Simulation summary

RPBE gives in-plane Ta diffusion along the coincidence interface between Cu(111) and Si-terminated 3C-SiC(111) (13:9 supercell match, relative rotation 13.9°, with the strain (-1.4% and -1.4%) applied to SiC) (remark: the same calculation in r2SCAN missed its lab check; an idealized interface) a vacancy-mediated migration barrier of substitutional Ta on Cu sites along [-101], as an Ta–vacancy pair of 1.96 eV and a vacancy-mediated migration barrier of substitutional Ta on Cu sites along [1-21], as an Ta–vacancy pair of 1.96 eV.